Simulation summary

| crystal | symmetry | system | functional | remark | photon energy of vertical emission on electron capture at charge 0, if radiative [eV] | vertical optical transition energy for electron ionization at q = -1 [eV] | vertical PL energy, valence band hole captured by the defect at q = -1 [eV] | vertical photoionization energy for hole emission from charge state 0 [eV] |
|---|---|---|---|---|---|---|---|---|
| β-Si₃N₄ | P6₃/m | nearest-neighbor C_Si–C_Si pair, total magnetization (μB): 0 for q = 0, 1 for q = -1, metastable minimum for q = -1 | DD-r2SCAN | one charge is never the lowest (negative U); the pair isn't bound at some charges; such values missed their lab check | 1.86 | 3.94 | 3.01 | 5.09 |